DFT results

DFT-r2SCAN predicts that an O atom (bonded to 3 Ga; 3.83 Å from the defect) at an O vacancy holding one H (charge +1; as H on metal; the missing O was bonded to 3 Ga; nearest metals Ga at 1.6 Å, Ga at 1.9 Å, Ga at 3.0 Å, Ga at 3.2 Å and Ga at 3.6 Å) in amorphous ternary oxide containing gallium and zinc in a mole ratio of 5 to 1 (remark: not checked against measurements; a learned potential made the glass; includes a lasting rearrangement of the glass; without the cell's charged background, about 0.2 eV higher per unit of positive charge; with the core hole its sign may differ) has an initial-state O 1s core-level binding energy shift relative to the O average in the defect-free film of 0.59 eV and a defect-induced initial-state shift in the O 1s binding energy of the same atom of 0.12 eV.
DFT-r2SCAN predicts that amorphous GeS2 with one added Rh atom (defect charge 0, ensemble average over cells) (remark: not checked against measurements; a learned potential made the glass; the guest binds to a flaw of the glass in some cells; a lower path may be missing; the glass settles at the lowest site, which raises the barrier) has an Em (10 Å, from lowest-energy site) of 2.05 eV.